We ran rev-vdW-DF2 on the reaction Al(N(CH3)2)Cl* → Al(N(CH3)2)* + Cl* on Al/Ni-terminated NiAl(110) and found that its Al-Cl bond length in the transition state (breaking bond) is 3.07 Å, its magnitude of the imaginary frequency at the transition state in the rigid-slab approximation is 45 cm⁻¹, its net charge on the adsorbate at the saddle point (Bader partitioning) is 0.18 e and its ZPE difference between transition state and initial state is -0.04 eV. We ran optB88-vdW//rev-vdW-DF2 on the dissociation of adsorbed CH3C(CH2)CH2 into adsorbed trimethylenemethane and H on Ru(0001) (tmm: trimethylenemethane) (remark: not checked against measurements) and found that its ΔEr (each adsorbed species calculated separately) is -0.55 eV. We ran DFT-PBEsol on a rutile cell of 8 TiO2 formula units with 2 Ti replaced with Al and 1 O atom removed (lowest arrangement found, (110) film clamped to the lattice of SnO2, space group P1, the ideal rutile cell's axes a ≤ b) (remark: not checked against measurements) and found that its unit cell parameter a is 4.486 Å, its unit cell parameter b is 4.590 Å, its length of lattice vector c is 3.212 Å, its formula unit volume Vfu is 32.99 Å3 and its maximum lattice angle deviation from 90° is 3.9 deg. We ran r2SCAN+rVV10 on substitutional defect Au_Mo in an unsupported 2H-MoTe2 sheet one monolayer thick (remark: such values missed their lab check) and found that its (+/2+) charge transition level above the VBM is -0.46 eV, its (+/2+) charge transition level below the CBM is 1.63 eV, its vacuum-referenced (+2/+1) charge transition level is -5.53 eV, its (0/+) charge transition level above the VBM is 0.12 eV, its (0/+) charge transition level below the CBM is 1.05 eV and its vacuum-referenced (+1/0) charge transition level is -4.96 eV. We ran CCSD(T)//ωB97X-D3(BJ) on the gas-phase dissociation SiMe3(OEt) → SiMe3 + OEt (remark: not checked against measurements; a structure keeps a stray imaginary mode) and found that its BDE(0 K) is 5.11 eV. We ran LAK ΔSCF on r2SCAN geometries on an O atom (neighbours Ga at 1.83 Å (which has 4 O), Ga at 1.87 Å (4 O), Ga at 2.02 Å (6 O); 3.39 Å from the defect) at an O vacancy (charge +2; the missing O was bonded to 1 In and 2 Ga; nearest metals Ga at 2.6 Å, In at 2.7 Å, Ga at 3.1 Å, Ga at 3.3 Å and Zn at 3.4 Å) in a-In–Ga–Zn–O with cation ratio In:Ga:Zn = 1:4:1 (remark: not checked against measurements; a learned potential made the glass; includes a lasting rearrangement of the glass; without the cell's charged background, about 0.2 eV higher per unit of positive charge) and found that its O 1s core-level binding energy shift relative to the O average in the defect-free film is 0.16 eV. We ran rev-vdW-DF2 on the reaction cyclo[CCHCHCHCHCHCHCH]* → CHCHCHCHCCHCHCH* on Al-terminated θ-CuAl2(001) (remark: this method missed its lab check; the surface itself rearranges) and found that its activation energy from the adsorbed reactant is 1.28 eV. We ran ωB97X-D3(BJ) on gaseous ZnHBr⁻ (doublet, anion of: bromohydridozinc) and found that its interatomic distance d(Zn-H) is 1.636 Å, its interatomic distance d(Zn-Br) is 2.470 Å and its angle Br-Zn-H is 117 deg. When the reaction Co(Me-amd)2(g) + 2 SiH3N(CH3)2(g) → CoSi2(s) + 2 CH3NC(CH3)NCH2(g) + 2 CH3NCH2(g) + 5 H2(g) (Me-amd: N,N'-dimethylacetamidinate) is calculated with rev-vdW-DF2 (remark: this method missed its lab check, putting depositions too far uphill), the electronic energy change of the reaction, ΔE is 2.81 eV, the Gibbs free energy change at 200 °C for gaseous reactants and products each at 1 bar is -1.46 eV, the Gibbs free energy change at 300 °C for gaseous reactants and products each at 1 bar is -2.19 eV and the Gibbs free energy change at 400 °C for gaseous reactants and products each at 1 bar is -2.92 eV. When the etch step (*O)SiF3 + CF2(g) → SiF3-CF2-*O (CF2 inserting into the Si-O back bond; once the site has reacted with 2 HF) on OH-covered amorphous SiO2 (4.1 nm⁻²) (at a site where one Si atom starts bonded to F at 1.56, F at 1.57, F at 1.57, O at 1.60 Å, 1.45 nm² cell) is calculated with transition-state theory on ωB97M-V//r2SCAN+rVV10 (remark: r2SCAN+rVV10 missed its lab check on barriers; one patch of a glass that a learned potential made; one site of one small amorphous model; the surface is metastable, as it has a lower form), the base-10 logarithm of the forward rate per unoccupied site in s⁻¹, from the gas at 1 Torr, 25 °C is -8.9, the base-10 logarithm of the forward rate per unoccupied site in s⁻¹, from the gas at 1 Torr, 250 °C is -4.8, the base-10 logarithm of the forward rate per unoccupied site in s⁻¹, from the gas at 1 Torr, 600 °C is -2.5, the log10 of the surface reaction rate constant in s⁻¹ at 25 °C, from the adsorbed state is -4.3, the log10 of the surface reaction rate constant in s⁻¹ at 250 °C, from the adsorbed state is 2.1 and the log10 of the surface reaction rate constant in s⁻¹ at 600 °C, from the adsorbed state is 5.5. We ran a collision-limit estimate on PBE0-D3(BJ) on the gas-phase reaction ZnH(NH2) → Zn(NH2) + H (remark: not checked against measurements) and found that its log10 of an upper bound on the high-pressure rate constant in s⁻¹ at 200 °C is -19.5, its log10 of an upper bound on the high-pressure rate constant in s⁻¹ at 300 °C is -13.3 and its log10 of an upper bound on the high-pressure rate constant in s⁻¹ at 400 °C is -8.8. We ran r2SCAN+rVV10 on polar orthorhombic (Pca21) ZrO2 with Al on 6.25% of the cation sites and compensating vacancies on 1.56% of the O sites ((111) film at -1% biaxial strain, one quasi-random Zr30Al2O63 cell) (remark: the polar phase is strongly distorted) and found that its density (ρ) is 5.916 g/cm3 and its effective polar phonon wavenumber is 258 cm⁻¹. We ran transition-state theory on optB88-vdW//r2SCAN+rVV10 on the reaction N-H* + WCl5 → N-WCl4* + HCl at a full inhibitor layer of acetic acid (bound by AcOH + NH2* → C2H3O2* + NH3; 4.3 per nm²), less one molecule per cell, on a-Si3N4 slab terminated by NH2 (4.3 nm⁻²) and NH (4.3 nm⁻²) (1.16 nm² cell, gas at 10 Pa) (remark: not checked against measurements; an unconfirmed saddle; its edge-sharing tetrahedra may be unusually reactive; one patch of a glass that a learned potential made; the slab has a lower form; with estimated vibrations) and found that its activation energy of the reaction from the adsorbed state, from the local Arrhenius slope at 400 °C is 1.46 eV, its log10(k/s⁻¹) from the adsorbed state at 400 °C is 2.3 and its log10 of the reactive sticking probability at 400 °C is -5.9. We ran harmonic transition-state theory on optB88-vdW//rev-vdW-DF2 on the elementary step CHCHO* + * → C2H2* + O* on Ir(111) (remark: the same calculation in rev-vdW-DF2 missed its lab check on barriers) and found that its log10 kf(200 °C) in s⁻¹ is -1.4, its log10 kf(300 °C) in s⁻¹ is 1.1, its log10 kf(400 °C) in s⁻¹ is 2.9 and its lg(k_rev/s⁻¹) at 300 °C, site-normalised, unit coverages is 0.8. We ran rev-vdW-DF2//r2SCAN+rVV10 on the removal of one surface atom as SiF4(g) on Si(111), with one H on each top Si atom, after adsorbing 5.2 HF per nm² (1.15 nm² cell) (remark: not checked against measurements; a rebuilt layer, which a real surface needn't reach; an upper bound) and found that its removal energy of the most easily removed site found, with surface species providing any ligands is 0.18 eV. We ran DD-RSH-CAM on Ni on W's site in 2H-WSe2 [P63/mmc] (remark: this method missed its lab check on levels) and found that its 0–0 transition energy for electron capture starting from charge state 0 is 0.99 eV, its dFC (electron capture, initial charge state 0) is 0.10 eV, its mean phonon energy Eph for capture of an electron by the 0 charge state is 16 meV, its lower limit of the Huang-Rhys parameter for electron capture at q = 0 is 6.2, its classical barrier for nonradiative electron capture in the 0 charge state is 1.95 eV and its PL peak position for radiative electron capture by the 0 charge state is 0.89 eV. When a surface W atom (bonded to 10 W, and to C of the adsorbate; level with the adsorbate-free surface's top heavy atom) beside intact adsorbed imidazole on clean W(110) surface (coverage 0.88 per nm²) is calculated with PBEsol ΔSCF on r2SCAN+rVV10 geometries (remark: its lab check passed, but had no case like this), the W 4f7/2 BE (vs. EF, one-point calibration to experiment) is 31.14 eV and the W 4f7/2 BE shift from the substrate signal is -0.25 eV. We ran rev-vdW-DF2 on SiH2Cl adsorbed on Si-terminated ZrSi2(021) (axes c < a < b) (remark: this method missed its lab check) and found that its formation energy (gas-phase references: SiH4, HCl, H2) is -1.93 eV. We ran DFT-PBEsol on a surface Si vacancy on Si-terminated NbSi2(10-10) (C40 structure) (top atoms shifted to the lowest form found in the cut's own cell) (remark: the same calculation in r2SCAN missed its lab check on pure metals' adatoms) and found that its energy barrier to migration parallel to [010] is 1.04 eV, its activation energy for diffusion along [010] (formation + migration), stoichiometric crystal at 300 °C is 1.24 eV, its migration barrier across [010] is 2.42 eV and its diffusion activation energy Q = E_f + Em across [010], stoichiometric crystal at 300 °C is 2.61 eV. When the gas-phase ion-pair formation e⁻ + SnCl2(OH) → SnCl2⁺ + OH⁻ + e⁻ is calculated with B2GP-PLYP-D3(BJ)//ωB97X-D3(BJ) (remark: not checked against measurements), the thermochemical threshold at 0 K is 10.00 eV. We ran r2SCAN+rVV10 on a 2-atom Cu cluster on bare InP(110) (remark: this method missed its lab check; reactions weren't searched for, so a lower one may exist) and found that its energy of the configuration with broken surface bonds relative to the lowest-energy intact one is -0.50 eV. We ran r2SCAN on HSE06 geometries on a vacancy of O next to a vacancy of Si in HfSiO4 [I41/amd] (charge -3, spin 1/2, about Cs symmetry, nucleus: Si with 4 O at 1.63 Å, 2.93 Å from the atom with the most spin) (remark: the isotropic part lacks core polarization) and found that its isotropic hyperfine interaction with the ²⁹Si nucleus is -48.1 MHz and its A_dip(²⁹Si) (A∥ = A_iso + 2A_dip) is -0.90 MHz. When H at the coincidence interface of Cu(111) with Al-terminated wurtzite AlN(0001) (most stable interstitial site, one solute atom per 0.72 nm², matched at 13:9 surface cells, rotated by 13.9°, AlN strained by -2.2% and -2.2%) is calculated with DFT-r2SCAN (remark: not checked against measurements; an idealized interface, with no sites tried inside the AlN), the solute trapping energy relative to an interstitial site in bulk Cu, negative if trapped is -0.34 eV. When a pair of neutral He and Ir atoms in vacuum (lowest electronic state found, the interaction energy over the bare nuclei's repulsion) is calculated with scalar-relativistic r2SCAN (remark: not checked against measurements; lacks spin-orbit coupling, which matters here), the screening function of the repulsive pair potential at 1.2 Å is 0.00293, the screening function of the repulsive pair potential at 1.3 Å is 0.00185, the screening function of the repulsive pair potential at 1.4 Å is 0.00123, the screening function of the repulsive pair potential at 1.5 Å is 0.000919, the screening function of the repulsive pair potential at 1.6 Å is 0.000795 and the screening function of the repulsive pair potential at 1.8 Å is 0.000486.